Calculations on tetragonal CrBO4 (I-4) with PBEsol+DMFT yield a maximum PM-phase persistent d-shell moment of 0.941 Bohr magnetons, a maximum equal-time d-shell moment of 1.786 Bohr magnetons and a quasi-particle mass in units of the bare band mass of 2.799.
With r2SCAN meta-GGA, we obtain for the (010) face of monoclinic Mg2CdZnS4 (Cm) (d_slab = 4.0 Å) a valence band maximum below the vacuum level of 6.73 eV.
Calculations on the (100) face of orthorhombic CdHgZn3Se5 (Imm2) (d_slab = 6.2 Å) with DFT (PBEsol) yield a conduction band minimum below the vacuum level of 4.13 eV.
Calculations on cubic Na4Cd4As3P (P-43m) with HSE06 hybrid DFT yield a V/N of 23.0 A^3/atom.
Calculations on Sc substituting for Ca in Ca3UO6 (R-3) (1 in 12) with DFT (PBEsol) yield a lattice parameter along the a axis of 9.528 Å, a cell length c of 11.29 Å, an average bond length at the dopant site (6 nearest neighbors) of 2.170 Å and a ΔV_atom/V_atom of -1.405 %.
Calculations on As substituting for S (site 3 of 4) in NbS2 (P-6m2) (1 in 24) with r2SCAN meta-GGA (remark: doubtful: it includes the strain energy of another functional's geometry) yield an energy of substitution of 2.10 eV.
With DFT (PBEsol), we obtain for the (010) surface of TiCoAs (Pnma) (3.7 Å film) a surface energy σ of 2.08 J/m2.
Calculations on trigonal Ta3NbIr2Al6 (P3m1) with DFT (PBEsol) yield a V/N of 15.2 A^3/atom.
Calculations on Li2Y2I5Br3 (Cm) with DFT-LDA (remark: doubtful) yield a hole conductivity effective mass (directional harmonic mean) of 1.045 mₑ.
Calculations on orthorhombic Hf3VN (Cmcm) with r2SCAN meta-GGA yield a V/N of 16.5 A^3/atom.
Calculations on the As_Mn[0] defect in tetragonal MnRu2As (P4/mmm) (32-site supercell) with r2SCAN meta-GGA yield a mean outward displacement of first-shell atoms from the defect site of -0.035 Å and a greatest distance moved by any host atom of 0.090 Å.
With DFT (PBEsol), we obtain for a (0001)-oriented film of EuHg3 (thickness ≈ 8 Å, Y substituted for the outermost Eu) a mean nearest-neighbour (NN) spacing of 3.122 Å, a thickness excluding van der Waals radii of 5.279 Å and a substituent–host NN distance in the slab of 3.054 Å.